Q: What does ωB97M-V//ωB97X-D3(BJ) give for gaseous WHEt5 (name: pentaethylhydridotungsten)?
A: The change in the cation's energy on relaxing from the neutral's geometry (the cation is rearranged) is -2.84 eV and the change in the anion's energy on relaxing from the neutral's geometry (the anion is rearranged) is -0.72 eV.

Q: What does ωB97M-V//ωB97X-D3(BJ) give for gaseous Mn(SiH3)(CO)4 (name: tetracarbonyl(silyl)manganese)?
A: The change in the cation's energy on relaxing from the neutral's geometry (the cation is rearranged) is -1.14 eV and the change in the anion's energy on relaxing from the neutral's geometry is -0.29 eV.

Task: estimate the ωB97M-V//ωB97X-D3(BJ) result for gaseous AsCl2(hmds) (name: (bis(trimethylsilyl)amino)dichloroarsine).
Answer: change in the cation's energy on relaxing from the neutral's geometry -0.60 eV

Task: estimate the ωB97M-V//ωB97X-D3(BJ) result for gaseous WCl5(NEt2) (name: pentachloro(diethylamido)tungsten) (remark: the ion is at best metastable).
Answer: change in the cation's energy on relaxing from the neutral's geometry -0.91 eV

Task: estimate the ωB97M-V//ωB97X-D3(BJ) result for gaseous MnEt(CO)5 (name: pentacarbonyl(ethyl)manganese).
Answer: change in the cation's energy on relaxing from the neutral's geometry -0.49 eV

Q: What does ωB97M-V//ωB97X-D3(BJ) give for gaseous VO(OEt)3 (name: triethoxooxovanadium)?
A: The change in the cation's energy on relaxing from the neutral's geometry is -0.52 eV and the change in the anion's energy on relaxing from the neutral's geometry is -1.01 eV.

Q: What does ωB97M-V//ωB97X-D3(BJ) give for gaseous Co(EtCp)F (name: (ethylcyclopentadienyl)fluorocobalt) (remark: a ground state's spin is unsure; spin-contaminated)?
A: The change in the cation's energy on relaxing from the neutral's geometry is -0.24 eV.

Q: What does ωB97M-V//ωB97X-D3(BJ) give for gaseous PMe2(NiPr2) (name: (diisopropylamino)dimethylphosphine)?
A: The change in the cation's energy on relaxing from the neutral's geometry is -0.77 eV.

Task: estimate the ωB97M-V//ωB97X-D3(BJ) result for gaseous NiMe2(tmeda) (name: dimethyl(tetramethylethylenediamine)nickel).
Answer: change in the cation's energy on relaxing from the neutral's geometry -0.13 eV

Q: What does ωB97M-V//ωB97X-D3(BJ) give for gaseous VCp(OH) (name: (cyclopentadienyl)(hydroxo)vanadium)?
A: The change in the cation's energy on relaxing from the neutral's geometry is -0.14 eV.